Computed values

Compound, System, Theory, ⁶⁹Ga nuclear quadrupole coupling eQV_zz/h [MHz], Quadrupolar asymmetry parameter ηQ, Voronoi atomic spin population ρ [electrons], Site-projected net spin of s character (PAW sphere) [electrons], Np↑ − Np↓ in the atom's PAW sphere [electrons], d-orbital spin population in the atom's PAW sphere [electrons]
alpha-GaN, "iron replacing gallium next to fluorine replacing nitrogen, charge +2, spin 5/2, about Cs symmetry, nucleus: Ga with 4 N at 1.93 to 1.97 Å, 3.1 Å from the atom with the most spin, mean of 2 alike", HSE06, 10.6, 0.49, 0.009, 0.001, 0.005, 0.004